Calculated properties

| crystal | case | theory | remark | E_2OH − E_molecule [eV] |
|---|---|---|---|---|
| one added water molecule (whole or as two hydroxyls) in amorphous InGaZnO4 of low density (5.24 g/cm³) | mean over sites beside voids | DFT-r2SCAN | a learned potential made the glass; not checked against measurements, and a related check on crystals missed | -0.22 |
| one added water molecule (whole or as two hydroxyls) in amorphous In-Zn oxide (In:Zn = 1:2) | at a site beside a void where it rests at charge 0 as two hydroxyls, with O bonded to Zn at 1.96 Å, Zn at 1.99 Å, In at 2.21 Å, and O bonded to Zn at 1.95 Å, Zn at 2.11 Å | DD-PBE0 | a learned potential made the glass; not checked against measurements, and a related check on crystals missed; one site in one model | -0.13 |
| one added water molecule (whole or as two hydroxyls) in amorphous In-Zn oxide (In:Zn = 1:3) | at a site beside a void where it rests at charge 0 as two hydroxyls, with O bonded to Zn at 2.00 Å, Zn at 2.02 Å, Zn at 2.04 Å, and O bonded to In at 2.16 Å, Zn at 2.21 Å, Zn at 2.26 Å | DD-PBE0 | a learned potential made the glass; not checked against measurements, and a related check on crystals missed; one site in one model | -0.33 |
| one added water molecule (whole or as two hydroxyls) in amorphous In-Ga oxide (In:Ga = 2:1) | at a site beside a void where it rests at charge 0 as two hydroxyls, with O bonded to Ga at 2.00 Å, In at 2.18 Å, In at 2.24 Å, and O bonded to In at 2.27 Å, In at 2.27 Å, In at 2.39 Å | DD-PBE0 | a learned potential made the glass; not checked against measurements, and a related check on crystals missed; one site in one model | -1.09 |
| interstitial H2O (molecular or as 2 OH) in a-In-Ga-Zn-O with In:Ga:Zn = 5:1:6 | at a site beside a void where it rests at charge 0 as two hydroxyls, with O bonded to Zn at 2.06 Å, In at 2.23 Å, In at 2.42 Å, and O bonded to Zn at 1.93 Å, Zn at 1.98 Å, Zn at 2.13 Å | DFT-HSE06 | a learned potential made the glass; not checked against measurements, and a related check on crystals missed; one site in one model | -1.10 |
| interstitial water molecule (undissociated or as an OH pair) in a-In2O3 | at a site beside a void where it rests at charge 0 as two hydroxyls, with O bonded to In at 2.18 Å, In at 2.22 Å, In at 2.27 Å, and O bonded to In at 2.19 Å, In at 2.20 Å, In at 2.35 Å | HISS | a learned potential made the glass; not checked against measurements, and a related check on crystals missed; one site in one model | -0.10 |
| one added water molecule (whole or as two hydroxyls) in amorphous In-Ga-Zn oxide (In:Ga:Zn = 1:1:4) | at a site beside a void where it rests at charge 0 as two hydroxyls, with O bonded to Zn at 1.97 Å, Zn at 1.98 Å, Zn at 2.00 Å, and O bonded to Zn at 1.88 Å, Zn at 2.10 Å, Ga at 2.14 Å | DD-PBE0 | a learned potential made the glass; not checked against measurements, and a related check on crystals missed; one site in one model; includes a lasting rearrangement of the glass | -0.31 |
| interstitial H2O (molecular or as 2 OH) in a-In-Ga-Zn-O with In:Ga:Zn = 1:4:1 | at a site beside a void where it rests at charge 0 as two hydroxyls, with O bonded to Ga at 1.97 Å, In at 2.19 Å, and O bonded to Ga at 1.97 Å, Ga at 2.04 Å, Zn at 2.44 Å | DD-PBE0 | a learned potential made the glass; not checked against measurements, and a related check on crystals missed; one site in one model; includes a lasting rearrangement of the glass | -0.24 |
| interstitial H2O (molecular or as 2 OH) in a-In-Ga-Zn-O with In:Ga:Zn = 1:3:2 | averaged over void-adjacent sites | HISS | a learned potential made the glass; not checked against measurements, and a related check on crystals missed | -0.50 |
| one added water molecule (whole or as two hydroxyls) in amorphous In-Ga-Zn oxide (In:Ga:Zn = 3:1:1) | at a site beside a void where it rests at charge 0 as two hydroxyls, with O bonded to Ga at 1.89 Å, In at 2.23 Å, and O bonded to Ga at 1.97 Å, In at 2.23 Å | HSE06 (relaxed in HSE06) | a learned potential made the glass; not checked against measurements, and a related check on crystals missed; one site in one model | -0.23 |
| one added water molecule (whole or as two hydroxyls) in amorphous In-Ga-Zn oxide (In:Ga:Zn = 2:3:1) | at a site beside a void where it rests at charge 0 as two hydroxyls, with O bonded to Ga at 2.03 Å, In at 2.29 Å, In at 2.57 Å, and O bonded to Zn at 2.08 Å, In at 2.16 Å, Ga at 2.28 Å | DFT-r2SCAN | a learned potential made the glass; not checked against measurements, and a related check on crystals missed; one site in one model | -0.49 |
| one added water molecule (whole or as two hydroxyls) in amorphous In-Ga oxide (In:Ga = 3:1) | at a site beside a void where it rests at charge 0 as two hydroxyls, with O bonded to Ga at 1.95 Å, In at 2.14 Å, In at 2.30 Å, and O bonded to Ga at 1.88 Å, In at 2.24 Å | DFT-HSE06 | a learned potential made the glass; not checked against measurements, and a related check on crystals missed; one site in one model; includes a lasting rearrangement of the glass | -0.83 |
| one added water molecule (whole or as two hydroxyls) in amorphous In-Ga-Zn oxide (In:Ga:Zn = 4:2:3) | mean over sites beside voids | HISS | a learned potential made the glass; not checked against measurements, and a related check on crystals missed | -0.59 |
| one added water molecule (whole or as two hydroxyls) in amorphous Ga-Zn oxide (Ga:Zn = 1:5) | at a site beside a void where it rests at charge 0 as two hydroxyls, with O bonded to Ga at 1.83 Å, Zn at 1.89 Å, and O bonded to Zn at 1.97 Å, Zn at 2.07 Å | DFT-r2SCAN | a learned potential made the glass; not checked against measurements, and a related check on crystals missed; one site in one model; includes a lasting rearrangement of the glass | -0.04 |
| interstitial H2O (molecular or as 2 OH) in a-In-Ga-Zn-O with In:Ga:Zn = 1:3:6 | at a site beside a void where it rests at charge 0 as two hydroxyls, with O bonded to Ga at 1.86 Å, Ga at 1.90 Å, and O bonded to Zn at 1.97 Å, Zn at 2.04 Å, Zn at 2.07 Å | DD-PBE0 | a learned potential made the glass; not checked against measurements, and a related check on crystals missed; one site in one model | -1.09 |
| interstitial H2O (molecular or as 2 OH) in a-In-Ga-Zn-O with In:Ga:Zn = 3:1:2 | averaged over void-adjacent sites | DFT-HSE06 | a learned potential made the glass; not checked against measurements, and a related check on crystals missed | -0.67 |
| interstitial H2O (molecular or as 2 OH) in a-In-Ga-Zn-O with In:Ga:Zn = 2:1:1 | at a site beside a void where it rests at charge 0 as two hydroxyls, with O bonded to Zn at 2.06 Å, In at 2.11 Å, and O bonded to Ga at 1.85 Å, Zn at 2.04 Å | DFT-r2SCAN | a learned potential made the glass; not checked against measurements, and a related check on crystals missed; one site in one model | -0.36 |
| interstitial H2O (molecular or as 2 OH) in a-In-Ga-Zn-O with In:Ga:Zn = 1:1:2 | averaged over void-adjacent sites | DD-PBE0 | a learned potential made the glass; not checked against measurements, and a related check on crystals missed | -0.58 |
| interstitial H2O (molecular or as 2 OH) in a-In-Ga-Zn-O with In:Ga:Zn = 1:2:1 | at a site beside a void where it rests at charge 0 as two hydroxyls, with O bonded to Ga at 1.83 Å, In at 2.09 Å, and O bonded to In at 2.13 Å, In at 2.28 Å | HSE06 (relaxed in HSE06) | a learned potential made the glass; not checked against measurements, and a related check on crystals missed; one site in one model | -0.64 |
| one added water molecule (whole or as two hydroxyls) in amorphous In-Zn oxide (In:Zn = 1:1) | at a site beside a void where it rests at charge 0 as two hydroxyls, with O bonded to Zn at 1.96 Å, In at 2.11 Å, and O bonded to In at 2.22 Å, In at 2.23 Å, In at 2.55 Å | HSE06 (relaxed in HSE06) | a learned potential made the glass; not checked against measurements, and a related check on crystals missed; one site in one model | -0.47 |